{"formula": "CdReCO₆", "sg": "P-1", "xc": "DFT-r2SCAN", "remark": "without LO-TO splitting", "maximum zone-center phonon frequency (no LO-TO splitting) [cm^-1]": 1655}
{"formula": "Cd₂P₃I", "sg": "C2/c", "xc": "r2SCAN+rVV10", "remark": "without LO-TO splitting", "maximum zone-center phonon frequency (no LO-TO splitting) [cm^-1]": 465}
{"formula": "NaAsF₆", "sg": "P312", "xc": "DFT-r2SCAN", "remark": "without LO-TO splitting", "maximum zone-center phonon frequency (no LO-TO splitting) [cm^-1]": 686}
{"formula": "RbSO4F", "sg": "P-1", "xc": "r2SCAN+rVV10", "remark": "without LO-TO splitting", "maximum zone-center phonon frequency (no LO-TO splitting) [cm^-1]": 1297}
{"formula": "Li₂PbF₄", "sg": "I422", "xc": "DFT-r2SCAN", "remark": "without LO-TO splitting", "maximum zone-center phonon frequency (no LO-TO splitting) [cm^-1]": 636}
{"formula": "TiSnO₄", "sg": "I-4m2", "xc": "DFT-r2SCAN", "remark": "without LO-TO splitting", "maximum zone-center phonon frequency (no LO-TO splitting) [cm^-1]": 780}
{"formula": "K₂TeSe₂", "sg": "Cmc2₁", "xc": "r2SCAN+rVV10", "remark": "without LO-TO splitting", "maximum zone-center phonon frequency (no LO-TO splitting) [cm^-1]": 214}
{"formula": "Bi₂Te₅O₁₃", "sg": "P-1", "xc": "r2SCAN+rVV10", "remark": "without LO-TO splitting", "maximum zone-center phonon frequency (no LO-TO splitting) [cm^-1]": 782}
{"formula": "RbNaTa2O6", "sg": "Pmm2", "xc": "DFT-PBEsol", "remark": "without LO-TO splitting", "maximum zone-center phonon frequency (no LO-TO splitting) [cm^-1]": 884}
{"formula": "TlPbSCl", "sg": "Cmcm", "xc": "r2SCAN+rVV10", "remark": "without LO-TO splitting", "maximum zone-center phonon frequency (no LO-TO splitting) [cm^-1]": 210}
{"formula": "K₂Si₃O₇", "sg": "R-3m", "xc": "DFT-r2SCAN", "remark": "without LO-TO splitting", "maximum zone-center phonon frequency (no LO-TO splitting) [cm^-1]": 1106}
{"formula": "TlPbPS₄", "sg": "Pnma", "xc": "r2SCAN+rVV10", "remark": "without LO-TO splitting", "maximum zone-center phonon frequency (no LO-TO splitting) [cm^-1]": 567}
{"formula": "CdAu₂Se₄", "sg": "P-4", "xc": "r2SCAN+rVV10", "remark": "without LO-TO splitting", "maximum zone-center phonon frequency (no LO-TO splitting) [cm^-1]": 227}
{"formula": "BaNbVO₆", "sg": "Pc", "xc": "DFT-r2SCAN", "remark": "without LO-TO splitting", "maximum zone-center phonon frequency (no LO-TO splitting) [cm^-1]": 893}
{"formula": "Tl₃BiBr₆", "sg": "P4₂/m", "xc": "r2SCAN+rVV10", "remark": "without LO-TO splitting", "maximum zone-center phonon frequency (no LO-TO splitting) [cm^-1]": 168}
{"formula": "Nd2TiO2Se3", "sg": "Cmcm", "xc": "DFT-r2SCAN", "remark": "without LO-TO splitting", "maximum zone-center phonon frequency (no LO-TO splitting) [cm^-1]": 597}